First-principles data

Within r2SCAN+rVV10, the etch step *GaF2 + *O + HF(g) + H2O(g) → *GaF2-F + *O-H + H2O(g) (HF splitting its H-F bond over GaF2 and O, with H2O as the proton's relay) on fluorinated β-Ga$_{2}$O$_{3}$(010) with surface densities of 2.9 nm⁻² terminal F and 8.7 nm⁻² bridging F (at a site with one Ga that starts bonded to F at 1.75, F at 1.99, O at 1.87, O at 1.87 and O at 2.05 Å, 1.37 nm² cell) (remark: the surface is metastable, as it has a lower form; charges from the smooth valence density) is found to have a QTAIM charge of the reacting Ga atom in the transition state of 2.08 e and a QTAIM charge of the reacting F atom in the transition state of -0.74 e.